First-principles data

DFT-PBEsol run on Ni2CuGa (P4/mmm) finished: volume = 11 Å³ per atom